Computed values

| formula | symmetry | functional | result |
|---|---|---|---|
| LaPd3As2 | C2/m | r²SCAN | V/N 18.7 Å³/atom |
| Sc3Pt4In | Pmma | r²SCAN | real part of the dielectric constant at a wavelength of 633 nm -7.1; ε″(633 nm) 6.1 |
| Rb2PbNp2Se6 | C2/m | r2SCAN+rVV10 | average QTAIM charge of Rb 0.81 e; average QTAIM charge of Pb 0.94 e; average QTAIM charge of Np 1.91 e; average QTAIM charge of Se -1.07 e |
| C22H22N2O6 | P-1 | r2SCAN+rVV10 | average QTAIM charge of C 0.30 e; average QTAIM charge of H 0.16 e; average QTAIM charge of O -1.25 e; average QTAIM charge of N -1.31 e |
| MnNi2CuN | P4/mmm | r²SCAN | plasma frequency ωp 2.28 eV; RMS Fermi velocity 2.45 ×10⁵ m/s; figure of merit ρ0λ 26.4 ×10⁻¹⁶ Ω m²; ħω_p,min 2.19 eV; maximum plasma frequency 2.33 eV; resistivity × MFP along the best axis 24.4 ×10⁻¹⁶ Ω m² |
| La2RhPd3In2 | P3m1 | r²SCAN | real part of the dielectric constant at a wavelength of 633 nm -3.3; ε″(633 nm) 11 |
| BaPdBi2 | Cmmm | r2SCAN+rVV10 | C11 96.8 GPa; C12 28.4 GPa; C13 20.6 GPa; C22 67.5 GPa; C23 49.0 GPa; C33 111 GPa |
| NiSb2O4 | P42/mbc | r2SCAN+U | magnetic moment 0.00 μB per atom |
| Co3Al4 | R-3m | r²SCAN | V/N 12.3 Å³/atom |
| Ba3SiS5 | Pnma | HSE | theoretical bandgap 3.82 eV |
| U2PtAl3 | P63/mmc | r²SCAN | principal EFG component Vzz at the Al site 1.83 ×10²¹ V/m²; EFG asymmetry parameter η at the Al site 0.20; magnitude of CQ(Al) 6.49 MHz; max. NQR freq. (Al) 1.93 MHz |
| Na2GeOS2 | Cmc21 | r²SCAN | electron effective mass mn* (density of states) 0.43 m_e; effective density of states in the conduction band at 300 K 7e+18 per cm³; splitting between the lowest and second-lowest conduction bands 1.72 eV; hole effective mass 1.9 m_e; density of states effective mass of holes 1.9 m_e; Nv at 300 K 6.8e+19 per cm³ |